Calculated properties

Task: estimate the SevenNet-0 (machine-learned potential) result for Ga3Al3N5Sb (space group Pmm2).
Answer: formation energy -0.68 eV per atom

Task: estimate the r²SCAN+rVV10 result for FeCdC$_2$O$_6$ (space group R$\bar{3}$) (spins ferromagnetic).
Answer: formation energy -1.50 eV per atom